First-principles data

Ca2PtZn in Amm2 was studied in DFT-PBE, where its lattice constant a equals 4.346 angstrom, its unit-cell edge length b equals 4.234 angstrom, its lattice parameter c equals 10.81 angstrom, its theoretical density equals 5.687 g/cm3, its mean nearest-neighbour (NN) spacing equals 2.821 angstrom and its shortest interatomic distance equals 2.570 angstrom.
Within DFT-r2SCAN, Mg3Al2O6 in R3m is found to have a lattice constant a of 3.134 angstrom and a lattice parameter c of 40.34 angstrom.
Within DFT-PBEsol, a (001) film of TiSi2 (about 11 Å thick) is found to have a lattice constant a of 4.758 angstrom, a unit-cell edge length b of 8.177 angstrom, a mean nearest-neighbour (NN) spacing of 2.508 angstrom and a thickness between the outermost atoms of 8.511 angstrom.
Within DFT-PBE, NaInH2O2 in C2 is found to have a lattice constant a of 7.095 angstrom, a unit-cell edge length b of 7.084 angstrom, a lattice parameter c of 3.033 angstrom, a theoretical density of 3.747 g/cm3, a mean nearest-neighbour (NN) spacing of 1.478 angstrom and an In–neighbour distance averaged over the 14 closest atoms of 2.834 angstrom.